First-principles data

At the r2SCAN+rVV10 with HSE06 band edges level, F-43m BN(110) on Fm-3m RbH(110), fit 2 shows a valence offset (film less substrate) of -1.78 eV and a conduction offset (film less substrate) of 0.110 eV.
At the r2SCAN+rVV10 with HSE06 band edges level, trigonal GaPO$_{4}$(10$\bar{1}$0) covered by hexagonal Na$_{3}$Sb(10$\bar{1}$0) shows a valence offset (film less substrate) of 5.77 eV and a conduction offset (film less substrate) of -0.0576 eV.